Calculated properties

r²SCAN run on TiV2P2S (P63/mmc) finished: maximum atomic magnetic moment μ_max = 1.93 μB, μ_0M_s = 0.00 T, absolute spin polarisation at the Fermi level = 0.0 %